[optB86b-vdW] Ta₃Zr₂C₅ in I4/mmm, no. 139: computed band-gap energy = 0.0 eV
[PET-OMat-S (machine-learned potential)] AlGaSb₂ (100) surface in Pca2₁, no. 29, t_film = 15.0 Å: surface energy γ = 0.3 J m⁻²
[HSE06] Mn₄CoPt in P2₁/m, no. 11: computed band-gap energy = 0.0 eV
[PBEsol] rubidium tin trichloride (100) surface in P2₁/m, no. 11, t_film = 10.9 Å: ionization potential = 6.0 eV
[PBEsol] SrBiO2Br in P21/m, (010) surface, 8.5 Å film: ionization potential = 5.6 eV
[LDA] CdMgSSe in P3m1, no. 156, Sb substitutional on S (site 3 of 3), site fraction 1/9 (remark: doubtful: it includes the strain energy of another functional's geometry): substitution energy E_sub = 3.7 eV
[PBEsol] Al₂In₂AsSb₃ in P3m1, no. 156: Voigt–Reuss–Hill shear modulus = 24.29 GPa, isotropic Young's modulus in the Voigt–Reuss–Hill (VRH) scheme = 62.82 GPa, C11 = 85.44 GPa, C12 = 37.65 GPa, C13 = 26.86 GPa, C33 = 102.5 GPa
[PBEsol] Al₆NiRu₅ in P4/mmm, no. 123, Mn substitutional on Ru (site 3 of 3), site fraction 1/20: mean density of states in a window of roughly ±0.4 eV centred on EF = 0.614 states/eV per atom, DOS spin polarization near EF = -4.04 %, total magnetic moment per cell = 3.123 μ_B, largest local magnetic moment (spin contribution) = 2.767 μ_B